Simulation summary

Crystal; Symmetry; Case; Method; Remark; Result
HfNb2O5; I-4m2; -; DFT-r2SCAN; -; volume 12.9 Å³ per atom
Co3In2P4; #11; -; r2SCAN+rVV10; -; formation energy from the elements -0.32 eV per atom
Sc3B4C; #12; -; DFT-r2SCAN; -; net magnetization 0.00 μ_B/atom
ordered V3In0.5Ga0.5; #200; -; DFT-r2SCAN; -; volume 15.0 Å³ per atom
CaPdO2; Cmcm; -; DFT-r2SCAN; -; theoretical smallest valence-to-conduction band separation at the same k-point 1.89 eV
K2BaSnTe4; #121; -; DFT-HSE06; -; theoretical energy gap 1.56 eV
V9Os3Ir2B22; P-6m2; (10-13) surface; DFT-r2SCAN; -; γ_surf 3.25 J/m2
BaMnO2; C2/c; -; DFT-r2SCAN; -; bulk modulus 86 GPa
K2Se2O7; #5; -; DFT-HSE06; -; "theoretical smallest valence-to-conduction band separation at the same k-point 5.43 eV; theoretical fundamental gap including spin–orbit effects 5.26 eV"
Ba2TiSiP4; #36; -; DFT-r2SCAN; -; net magnetization 0.00 μ_B/atom
FeF3 (iron(III) fluoride); #51; (001) surface plane; DFT-r2SCAN; may be polar; γ_surf 0.86 J/m2
TaV2O6; #7; -; r2SCAN+U; -; bulk modulus 223 GPa